Calculated properties

compound & symmetry & case & functional & remark & result \\
\hline
single Ti atom adsorbed on Ag(111) at a biaxial strain of −3% & - & - & r2SCAN+rVV10 & this method missed its lab check on metal adatoms & adatom adsorption energy, E_ads = E(slab+atom) − E(slab) − E(atom) -2.429 eV \\
surface dissociation step CH2OH* + * → HCHO* + H* on Si/Ti-terminated Ti5Si3(0001) & - & - & rev-vdW-DF2 & the program warned about an electronic state & d_TS(O-H), breaking bond 1.33 Å; magnitude of the imaginary frequency at the transition state in the rigid-slab approximation 1304 cm-1; net charge on the adsorbate at the saddle point (Bader partitioning) -1.00 e; ZPVE correction to the forward barrier height -0.17 eV \\
hydroxylated monoclinic HfO2(-111), with 2.3 terminal OH and 2.3 bridging OH per nm² & - & surface O atom (bonded to 2 Hf, and to W of the adsorbate; 0.6 Å below the adsorbate-free surface's top heavy atom) beside intact adsorbed WCl6, coverage 0.76 per nm² & r2SCAN ΔSCF on r2SCAN+rVV10 geometries & its lab check passed, but had no case like this; at best metastable, as a reacted form is lower; a bond of the surface opens & binding energy E_b of the oxygen 1s level with respect to the vacuum level of the surface without adsorbates (calibrated to one measured line) 536.52 eV; O 1s chemical shift referenced to the substrate's own O 1s line 1.32 eV; initial-state contribution to the substrate-referenced oxygen 1s binding-energy shift 1.79 eV; O 1s final-state shift vs. the substrate line -0.47 eV \\
non-crystalline Ga-Zn oxide of metal composition Ga:Zn = 2:1 & - & O atom (bonded to 1 Ga and 2 Zn at 1.87 to 1.95 Å), pristine structure from quench run 8 & LAK on r2SCAN geometries & such values missed their lab check; a learned potential made the glass & ¹⁷O NMR quadrupolar coupling parameter C_Q 4.81 MHz \\
gas-phase ion-pair formation e⁻ + PMe2(OiPr) → PMe2⁻ + OiPr⁺ (rearranged) + e⁻ & - & - & r2SCAN-D4//ωB97X-D3(BJ) & not checked against measurements & thermochemical threshold at 0 K 8.60 eV \\
β-Ga2O3 & C2/m & Li on Ga's site next to Sn on Ga's site, charge +1, spin 1, on the Ga site with 4 O at a mean 1.84 Å and the Ga site with 6 O at a mean 2.00 Å, about Cs symmetry, nucleus: O with 2 Ga at 1.89 to 2.01 Å and 1 Li at 1.93 Å, with the most spin, mean of 2 alike & r2SCAN on HSE06 geometries & in a test radical the isotropic part was over 25% off the all-electron value & isotropic ¹⁷O HFCC -50.5 MHz; A_dip(¹⁷O) (A∥ = A_iso + 2A_dip) -57.9 MHz \\
m-ZrO2 & - & substitutional palladium impurity at the zirconium site, total magnetic moment 1 μB for q = -3 and 0 μB for q = -4 & HISS & it has rearranged away from the named sites; a lower electronic state was found; the carrier changes its orbital on the way; one vibration describes it poorly; the host also self-traps holes; such barriers missed their lab check, and real ones can be far lower & ΔE_b for h⁺ capture (Marcus), initial charge state -4 1.66 eV \\
α-cristobalite SiO2(101) with 4.9 single silanols per nm² & - & N atom (in C4H11N2Sb; bonded to 2 C and Sb) of the adsorbed product of the step O-Sb(NMe2)2* + H → O-Sb(NMe2)(NMeCH2)* + H2 (earlier: Sb(NMe2)3 binds at O-H and loses NMe2 as HNMe2), coverage 0.61 per nm² & r2SCAN ΔSCF on r2SCAN+rVV10 geometries & not checked against measurements; the product may have lower forms; less sure, as electrons probably drifted into a level that the hole pulls down & core-level N 1s binding-energy shift (relative to N bonded to 2 C and Sb in gaseous Sb(NMe2)3) 1.23 eV; final-state (screening) part of the N 1s shift (relative to N bonded to 2 C and Sb in gaseous Sb(NMe2)3) -0.71 eV \\
gas-phase ion-pair formation e⁻ + Al(CH2Ph)Cl2 → AlCl2⁻ + CH2Ph⁺ + e⁻ & - & - & CCSD(T)//ωB97X-D3(BJ) & not checked against measurements & thermochemical threshold at 0 K 7.92 eV \\
reaction NbH3Cp2(g) + 2 SiH3N(CH3)2(g) → NbSi2(s) + 2 CpH(g) + 2 CH3NCH2(g) + 9/2 H2(g) & - & - & RPBE//rev-vdW-DF2 & this method missed its lab check, putting depositions too far uphill & ΔE_rxn (electronic) 1.56 eV; reaction free energy at 200 °C with each gas at 1 bar -2.26 eV; reaction free energy at 300 °C with each gas at 1 bar -2.97 eV; reaction free energy at 400 °C with each gas at 1 bar -3.68 eV \\
In-Ga-Zn oxide (amorphous, 1:2:1 metal atomic ratio) & - & O atom (bonded to 1 Ga and 2 Zn; 3.48 Å from the defect) at interstitial H (charge -1; as H on metal; nearest metals Zn at 1.6 Å, Ga at 1.8 Å, Ga at 2.6 Å, Ga at 3.2 Å and In at 3.2 Å) & HSE06 on r2SCAN geometries & such values missed their lab check; a learned potential made the glass; usually not the lowest form at this charge; includes a lasting rearrangement of the glass & ¹⁷O NMR quadrupolar coupling parameter C_Q 4.59 MHz \\
bare Au(111) & - & ordered monolayer of the phosphonic acid C12H11O3P (R-PO(OH)2 → RPO3H* + ½ H2, R = biphenyl-4-yl), 4.58 molecules per nm², 2 per cell & rev-vdW-DF2 & this kind of calculation missed its lab check; without the herringbone reconstruction & adlayer thickness from the outermost atom of the uncoated surface to that of the adsorbates, disregarding hydrogen 11.7 Å \\
short-circuited TiN(111)/Hf0.5Zr0.5O2(001)/TiN(111) capacitor with a polar Pca2_1 film and Ti-terminated electrodes & - & 8 cation planes thick, ordered alloy, rock-salt TiN strained to fit the film, abrupt single-domain model, polarization counted from cubic fluorite, with Al in place of the metal of the electrode's first plane at its top interface & TASK on r2SCAN+rVV10 geometries & not checked against measurements; electrons in the film probably pin an interface's barrier & polarisation-induced change in mean electron barrier Δφ_n (both interfaces, up state minus down state) 0.01 eV \\
θ-Al2O3 & C2/m & Hf on Al's site next to interstitial H, in its lowest form at each charge & r2SCAN meta-GGA & the pair may not be bound; not checked against measurements & (0/+2) thermodynamic transition level above the valence band edge 2.53 eV; linear pressure coefficient of ε(+2/0) − E_VBM -2 meV/GPa; shift per unit pressure of the (+2/0) trap depth measured from the conduction band edge, E_C − E_T 47 meV/GPa \\
HfZrO4 & Pc & substitutional yttrium impurity at the hafnium site, polar orthorhombic phase, Hf and Zr in alternate (001) planes, charge 0, spin 1/2, about C1 symmetry, nucleus: Zr with 7 O at 2.05 to 2.23 Å, 3.16 Å from the atom with the most spin & DD-PBE0 on HSE06 geometries & a lower, rearranged state exists; the defect's images may have set the spin's place & ⁹¹Zr quadrupole coupling constant C_Q 17.4 MHz; Voronoi atomic spin population ρ -0.006 electrons \\
acid hydrolysis of the Sn–N bond by aqueous H3O⁺ in the Sn(OH)3-NHSn(OH)3 cluster model of an oxidized tin nitride surface & - & 3 additional explicit water molecules, 1 M etchant, hydrolysis & ωB97M-V/SMD//B3LYP-D4 & this method missed its lab check; includes the metal's uptake of water; the metal may hold too few waters; forms with a further bridge, which can be much lower, were left out & Gibbs free energy of the reactant complex relative to the separated reactants at 25 °C -109.9 kJ mol⁻¹; G(product complex) − G(separated reactants) at 25 °C -132.2 kJ mol⁻¹ \\
non-crystalline In-Zn oxide of metal composition In:Zn = 2:1 & - & O atom (bonded to 2 In and 2 Zn; 2.90 Å from the defect) at an O vacancy (charge 0; the missing O was bonded to 4 In; nearest metals In at 1.4 Å, In at 2.0 Å, In at 2.4 Å, In at 2.8 Å and Zn at 3.7 Å) & LAK on r2SCAN geometries & such values missed their lab check; a learned potential made the glass & ¹⁷O NMR quadrupolar coupling parameter C_Q 3.78 MHz \\
the reaction AlH3(N(CH3)3)* → AlH2(N(CH3)3)* + H* on Al-terminated Al3Ti(110) precovered with 17.9 Ti per nm² & - & 1.4 nm² cell & r2SCAN+rVV10//rev-vdW-DF2 & the same calculation in rev-vdW-DF2 missed its lab check on clean surfaces' barriers; may include the slab's own magnetism; the program warned about an electronic state; an adsorbed state may be short-lived; it may split as it lands; the surface itself rearranges; the top lies below the separated reactants or products & activation energy from the adsorbed reactant -0.08 eV \\
Pt2Al3 & P-3m1 & oxygen at an interstitial site, displacing one Pt atom from its lattice site & r2SCAN meta-GGA & - & relaxation volume in a 180-site supercell 1.5 Å³; distance from the point-defect atom to the closest aluminum atom 1.86 Å; Q_Bader(O), defect atom -1.83 e \\
chlorine substituting for oxygen in amorphous InGaZnO4 generated with a cooling rate of 270 K/ps & - & site average, E_F at the conduction-band edge, referenced to ½Cl2 and ½O2 & r2SCAN meta-GGA & a learned potential made the glass; not checked against measurements & formation energy of the defect in the +1 charge state 1.49 eV \\
reaction of HF with Hf(OH)3–OHf(OH)3 (model compound for HfO2) that cleaves the Hf–O linkage in aqueous solution & - & no extra explicit H2O, [etchant] = 1 M, pathway where the new group coordinates to the metal first & PBE0-D3(BJ)/SMD//B3LYP-D4 & this method missed its lab check; the metal has fewer neighbors than in many solids, so may react far more easily than its film; the metal may hold too few waters; ωB97M-V's barriers on metals are below measured ones; forms with a further bridge, which can be much lower, were left out & largest free energy barrier at 25 °C measured from the reactants or any preceding minimum 60.9 kJ mol⁻¹; log10 of the per-bond transition state theory rate in s⁻¹ at 25 °C in 1 M etchant 2.1 \\
Si–N bond scission by N(CH3)4⁺/OH⁻ in water for the Si(NHSiH3)2(NH2)-NH2 cluster model of silicon nitride & - & 3 extra explicit H2O, [preassociated etchant] = 1 M, associative mechanism & ωB97M-V/SMD//B3LYP-D4 & this method missed its lab check; ωB97M-V's Si-N barriers are far below those from measured etch rates & gas-phase electronic component of the free-energy barrier at 25 °C -40.3 kJ mol⁻¹; ΔΔG‡_solv (continuum model, 25 °C) 21.3 kJ mol⁻¹; zero-point vibrational energy (ZPVE) contribution to the Gibbs energy of activation at 25 °C 10.3 kJ mol⁻¹; thermal enthalpy component of the free energy barrier at 25 °C -1.8 kJ mol⁻¹; −TΔS contribution to ΔG‡ at 25 °C 60.6 kJ mol⁻¹ \\
gas-phase ligand exchange Cu(hfac)(cod) + BH3 → CuH(cod) + BH2OC(CF3)(CHC(CF3)(O)) & - & cod: 1,5-cyclooctadiene, hfac: hexafluoroacetylacetonate & transition-state theory with Eckart tunneling on PW6B95-D3(BJ)//ωB97X-D3(BJ) & not checked against measurements & log10 k at 100 °C (high-pressure limit, k in cm³ molecule⁻¹ s⁻¹) -24.1; log10 k at 200 °C (high-pressure limit, k in cm³ molecule⁻¹ s⁻¹) -21.8; log10 k at 300 °C (high-pressure limit, k in cm³ molecule⁻¹ s⁻¹) -20.3; log10 k at 400 °C (high-pressure limit, k in cm³ molecule⁻¹ s⁻¹) -19.3 \\
a single Ni adatom on V(110) & - & - & transition-state theory on RPBE with PBEsol's prefactor & the same calculation in r2SCAN+rVV10 missed its lab check on barriers; the slab's magnetism may be an artefact & per-path rate constant for hopping in the lowest-barrier direction at 25 °C 9.6e+06 s⁻¹; per-path rate constant for hopping in the lowest-barrier direction at 100 °C 1.1e+08 s⁻¹; per-path rate constant for hopping in the lowest-barrier direction at 250 °C 1.9e+09 s⁻¹; per-path rate constant for hopping in the lowest-barrier direction at 400 °C 9.1e+09 s⁻¹ \\
the aqueous cleavage of the Ge-O bond of Ge(GeH3)3-OH (a cluster model of germanium) by HF2⁻ & - & 3 further explicit waters, etchant at 1 mol/L, associative path & PBE0-D3(BJ)/SMD//B3LYP-D4 & this method missed its lab check; the change with temperature is unreliable & log10 of the per-bond transition state theory rate in s⁻¹ at 80 °C in 1 M etchant 4.1 \\
cuprite Cu2O & - & complex formed by a substitutional sodium impurity at the copper site and a copper vacancy, charge -1, atom: Cu with 2 O at 1.83 to 1.86 Å, 2.9 Å from the defect & r2SCAN ΔSCF & such values missed their lab check, which had only other elements & Cu 2p binding energy shift with respect to the pristine bulk -0.55 eV; Cu 2p initial-state CLS vs. defect-free bulk -0.55 eV; ΔE_B(Cu 2p) due to final-state effects (vs. the pristine host) 0.00 eV \\
regular O atom (as a self-trapping site) near the interface of amorphous Al2O3 on amorphous InGaZn4O7 & - & distance to interface 1 = 5.6 Å, in a-InGaZn4O7, nearest neighbors 1 × In, 2 × Zn & r2SCAN meta-GGA & one site in one model; shallow levels aren't counted & lowest-formation-energy charge state across the whole amorphous InGaZn4O7 band gap 0.00 e \\
non-crystalline In-Zn oxide of metal composition In:Zn = 1:1 & - & In atom (with a share of the trapped electrons; neighbours O at 2.17, 2.18, 2.28, 2.31 and 2.44 Å; nearest metal In at 2.78 Å; 4.45 Å from the defect) at interstitial H (charge -1; as a hydroxyl; nearest metals In at 2.5 Å, In at 2.5 Å, In at 2.7 Å, Zn at 2.8 Å and In at 2.9 Å) & r2SCAN meta-GGA & such values missed their lab check, which had only other elements; a learned potential made the glass; it may ionize in a larger cell; metals trap two of the electrons, and in HSE06 such forms are almost never as stable as charge +1 & ¹¹⁵In C_Q -241 MHz; EFG asymmetry parameter η 0.70 \\
thermal ALD of Rh on Rh(100) from [RhCl(CO)2]2, then O2, then H2 & - & doses: 10 Pa for 2 s then 100 Pa for 10 s then 100 Pa for 10 s, with 5 s purges & a mean-field microkinetic model on r2SCAN+rVV10//rev-vdW-DF2 (worse than guessing on published processes) & this model missed its lab check; the model has no sink for the precursor's carbon, so any that stays limits growth; saturation is unsure, as dense layers rebuild the surface; unlimited, CVD-like growth from an endless supply of gas & net per-cycle Rh growth at 400 °C 130 atoms/nm² \\
third transition state in the aqueous cleavage of the Si-Si bond of Si(SiH3)F2-SiH3 (a cluster model of silicon) by F⁻ & - & 6 further explicit waters, etchant at 1 mol/L, associative path; at this point: H transfer & B3LYP-D4/C-PCM & - & Si–Si(leaving group) distance 4.709 Å; modulus of the imaginary frequency ω_i 513 cm-1 \\
bare Al(111) slab & - & C atom (in C12H10Co2O6; bonded to 2 C and 2 Co) of reacted dicobalt hexacarbonyl tert-butylacetylene (rearranged), θ = 0.91 nm⁻² & PBEsol ΔSCF on r2SCAN+rVV10 geometries & its lab check passed, but had no case like this; other products may be lower; a charge-transfer final state, so the main line may lie higher & E_B(C 1s) (E_F = 0, calibrated to one experimental line) 284.31 eV \\
4H-SiC & - & complex formed by a substitutional phosphorus impurity at the silicon site and a substitutional sulfur impurity at the carbon site, 4H polytype, charge +1, Cs symmetry, local vibrational mode: the highest of 3, mostly of atoms other than the defect's P, in a phonon gap & RPBE at r2SCAN's lattice & its lab check passed, but had no case like this & harmonic frequency 684 cm-1 \\